hybrid DFT (HSE06) gives an In dangling bond (backed by two P and one O) with added H near the interface of Al2O3 on In-terminated InP(001) (0.4 Å from interface 1 into the InP, whose upper (001) face is cation-terminated and abuts Al$_2$O$_3$) (remark: one site in one model; includes a wider rearrangement of the stack; a lower structure may be missing; not checked against measurements) a binding energy (positive if bound) relative to interstitial H 9.1 Å into the InP (Fermi level at the VBM of InP) of -0.66 eV and a binding energy (positive if bound) relative to interstitial H 9.1 Å into the InP (Fermi level at mid-gap of InP) of 0.66 eV.